First-principles data

* KLiIn2O4 [Cmcm]: r2SCAN electron effective mass me* along the a direction 0.24 m_0, me* along c 0.27 m_0, me* along b 0.28 m_0
* PtFe3N [Pm-3m]: r2SCAN imaginary part of the interband dielectric function at 3 eV 16, imaginary part of the interband dielectric function at 5 eV 11